Calculated properties

| Formula | Space group | System | Functional | Remark | Highest phonon wavenumber at q = 0 (without LO–TO splitting) [cm^-1] |
|---|---|---|---|---|---|
| IrAg7 | Fm-3m | biaxial ε∥ = +3%, (001) plane | BEEF-vdW | without LO-TO splitting | 166 |
| Ag8SF6 | R-3 | +1.5% equibiaxial strain in (10-10), other strain components zero | GGA-PBEsol | without LO-TO splitting | 351 |